First-principles data

A neutral Bi vacancy (site 2 of 2) in Bi3AsSe2 in C2/c (36-atom cell) was studied in DFT (LDA), where its near-Fermi-level density of states (DOS, window half-width ≈ 0.4 eV) equals 0.433 states/eV per atom.